First-principles data

Compound & Symmetry & Method & Result \\
\hline
KFr₂As & P6₃/mmc, no. 194 & r2SCAN+rVV10 & average volume of francium atoms by Bader partitioning 48.3 Å³; average volume of potassium atoms by Bader partitioning 25.7 Å³; average volume of arsenic atoms by Bader partitioning 57.1 Å³ \\
Ca2Pd5Zn2In & P4/mbm & r²SCAN & average volume of calcium atoms by Bader partitioning 13.0 Å³; average volume of palladium atoms by Bader partitioning 21.3 Å³; average volume of zinc atoms by Bader partitioning 13.1 Å³; average volume of indium atoms by Bader partitioning 18.8 Å³ \\
pentahydroborite (CaB₂O(OH)₆·2H₂O) & - & r2SCAN+rVV10 & average volume of calcium atoms by Bader partitioning 11.8 Å³; average volume of hydrogen atoms by Bader partitioning 1.7 Å³; average volume of boron atoms by Bader partitioning 1.2 Å³; average volume of oxygen atoms by Bader partitioning 15.4 Å³ \\
Na₁₂Rb₂Te₇ & P-6, no. 174 & r2SCAN+rVV10 & average volume of rubidium atoms by Bader partitioning 31.8 Å³; average volume of sodium atoms by Bader partitioning 10.9 Å³; average volume of tellurium atoms by Bader partitioning 65.5 Å³ \\
Ca3PN & Pm-3m & r²SCAN & average volume of calcium atoms by Bader partitioning 14.0 Å³; average volume of phosphorus atoms by Bader partitioning 43.5 Å³; average volume of nitrogen atoms by Bader partitioning 18.3 Å³ \\
La2NiRh4Ge3 & P-4m2 & r²SCAN & average volume of lanthanum atoms by Bader partitioning 20.5 Å³; average volume of nickel atoms by Bader partitioning 13.6 Å³; average volume of rhodium atoms by Bader partitioning 19.6 Å³; average volume of germanium atoms by Bader partitioning 16.2 Å³ \\
ordered Mg₀.₂₅Cd₀.₇₅S & P-43m, no. 215 & r2SCAN+rVV10 & average volume of magnesium atoms by Bader partitioning 6.4 Å³; average volume of cadmium atoms by Bader partitioning 20.4 Å³; average volume of sulfur atoms by Bader partitioning 31.8 Å³ \\
Ni₅Co₂La₄ & P2/m, no. 10 & r²SCAN & average volume of lanthanum atoms by Bader partitioning 21.8 Å³; average volume of cobalt atoms by Bader partitioning 17.3 Å³; average volume of nickel atoms by Bader partitioning 17.8 Å³ \\
Co28Al & I-43m & r²SCAN & average volume of cobalt atoms by Bader partitioning 11.1 Å³; average volume of aluminum atoms by Bader partitioning 6.2 Å³ \\
Co₂Ti₂Mg & P4/mbm, no. 127 & r²SCAN & average volume of magnesium atoms by Bader partitioning 6.4 Å³; average volume of titanium atoms by Bader partitioning 11.1 Å³; average volume of cobalt atoms by Bader partitioning 21.7 Å³ \\
Co2RuZnN & P4/mmm & r²SCAN & average volume of cobalt atoms by Bader partitioning 10.7 Å³; average volume of ruthenium atoms by Bader partitioning 14.9 Å³; average volume of zinc atoms by Bader partitioning 11.8 Å³; average volume of nitrogen atoms by Bader partitioning 7.5 Å³ \\
Sn₂AgRhLa & P4/nmm, no. 129 & r²SCAN & average volume of lanthanum atoms by Bader partitioning 23.7 Å³; average volume of rhodium atoms by Bader partitioning 23.1 Å³; average volume of silver atoms by Bader partitioning 22.6 Å³; average volume of tin atoms by Bader partitioning 23.3 Å³ \\
C₆H₂N₁₀O₁₀ & P2₁/c, no. 14 & r2SCAN+rVV10 & average volume of carbon atoms by Bader partitioning 6.7 Å³; average volume of hydrogen atoms by Bader partitioning 4.9 Å³; average volume of oxygen atoms by Bader partitioning 15.2 Å³; average volume of nitrogen atoms by Bader partitioning 10.7 Å³ \\
ZnCoO₅P & P-1, no. 2 & r2SCAN+U & average volume of zinc atoms by Bader partitioning 10.1 Å³; average volume of cobalt atoms by Bader partitioning 7.7 Å³; average volume of phosphorus atoms by Bader partitioning 2.8 Å³; average volume of oxygen atoms by Bader partitioning 13.1 Å³ \\
Sr4Pd3Pt & Pmm2 & r²SCAN & average volume of strontium atoms by Bader partitioning 20.5 Å³; average volume of palladium atoms by Bader partitioning 32.8 Å³; average volume of platinum atoms by Bader partitioning 34.8 Å³ \\
MgMnFe2C & P4/mmm & r²SCAN & average volume of magnesium atoms by Bader partitioning 5.6 Å³; average volume of manganese atoms by Bader partitioning 14.7 Å³; average volume of iron atoms by Bader partitioning 15.1 Å³; average volume of carbon atoms by Bader partitioning 10.6 Å³ \\
RuRh3 & P4/mmm & r²SCAN & average volume of ruthenium atoms by Bader partitioning 13.3 Å³; average volume of rhodium atoms by Bader partitioning 13.8 Å³ \\
C₃₀H₃₄O₂ & P-1, no. 2 & r2SCAN+rVV10 & average volume of carbon atoms by Bader partitioning 9.6 Å³; average volume of hydrogen atoms by Bader partitioning 6.7 Å³; average volume of oxygen atoms by Bader partitioning 17.4 Å³ \\
InAuNiZr & F-43m, no. 216 & r²SCAN & average volume of zirconium atoms by Bader partitioning 13.9 Å³; average volume of nickel atoms by Bader partitioning 16.2 Å³; average volume of gold atoms by Bader partitioning 22.3 Å³; average volume of indium atoms by Bader partitioning 17.6 Å³ \\
CrGaF₄ & C2/c, no. 15 & r2SCAN+U & average volume of gallium atoms by Bader partitioning 20.8 Å³; average volume of chromium atoms by Bader partitioning 7.5 Å³; average volume of fluorine atoms by Bader partitioning 13.0 Å³ \\
SnTiK₂O₄ & Pmmn, no. 59 & r²SCAN & average volume of potassium atoms by Bader partitioning 19.3 Å³; average volume of titanium atoms by Bader partitioning 8.4 Å³; average volume of tin atoms by Bader partitioning 24.7 Å³; average volume of oxygen atoms by Bader partitioning 17.5 Å³ \\
Pt₃K₂CsP₂ & R-3m, no. 166 & r2SCAN+rVV10 & average volume of cesium atoms by Bader partitioning 33.6 Å³; average volume of potassium atoms by Bader partitioning 18.7 Å³; average volume of platinum atoms by Bader partitioning 23.0 Å³; average volume of phosphorus atoms by Bader partitioning 25.8 Å³ \\
CrVB & Cmcm, no. 63 & r²SCAN & average volume of vanadium atoms by Bader partitioning 9.1 Å³; average volume of chromium atoms by Bader partitioning 12.7 Å³; average volume of boron atoms by Bader partitioning 8.8 Å³ \\
LaTeO₄F & C2/m, no. 12 & r²SCAN & average volume of lanthanum atoms by Bader partitioning 18.0 Å³; average volume of tellurium atoms by Bader partitioning 13.1 Å³; average volume of oxygen atoms by Bader partitioning 18.4 Å³; average volume of fluorine atoms by Bader partitioning 17.2 Å³ \\
Zr₂B₃ & Cmcm, no. 63 & r²SCAN & average volume of zirconium atoms by Bader partitioning 13.2 Å³; average volume of boron atoms by Bader partitioning 10.4 Å³ \\
Ga₅CoCa & P4/mmm, no. 123 & r²SCAN & average volume of calcium atoms by Bader partitioning 12.3 Å³; average volume of cobalt atoms by Bader partitioning 14.3 Å³; average volume of gallium atoms by Bader partitioning 18.6 Å³ \\
PdNiAs & P4/nmm, no. 129 & r²SCAN & average volume of nickel atoms by Bader partitioning 10.6 Å³; average volume of palladium atoms by Bader partitioning 16.4 Å³; average volume of arsenic atoms by Bader partitioning 15.2 Å³ \\
Al₃AgCa & Cmcm, no. 63 & r²SCAN & average volume of calcium atoms by Bader partitioning 14.6 Å³; average volume of silver atoms by Bader partitioning 31.8 Å³; average volume of aluminum atoms by Bader partitioning 18.6 Å³ \\
C₅H₆NO₇V₃ & P2₁, no. 4 & r2SCAN+rVV10 & average volume of nitrogen atoms by Bader partitioning 13.7 Å³; average volume of hydrogen atoms by Bader partitioning 5.3 Å³; average volume of vanadium atoms by Bader partitioning 7.9 Å³; average volume of carbon atoms by Bader partitioning 11.1 Å³; average volume of oxygen atoms by Bader partitioning 16.7 Å³ \\
C₂₀H₁₄Cl₂N₂ & P-1, no. 2 & r2SCAN+rVV10 & average volume of carbon atoms by Bader partitioning 10.5 Å³; average volume of hydrogen atoms by Bader partitioning 6.7 Å³; average volume of nitrogen atoms by Bader partitioning 13.7 Å³; average volume of chlorine atoms by Bader partitioning 30.2 Å³ \\
Au₆SrGe₄ & I-42m, no. 121 & r²SCAN & average volume of strontium atoms by Bader partitioning 19.0 Å³; average volume of gold atoms by Bader partitioning 23.6 Å³; average volume of germanium atoms by Bader partitioning 17.5 Å³ \\
ZnAu₁₀Mg₆ & P-31m, no. 162 & r²SCAN & average volume of magnesium atoms by Bader partitioning 5.6 Å³; average volume of gold atoms by Bader partitioning 25.3 Å³; average volume of zinc atoms by Bader partitioning 14.3 Å³ \\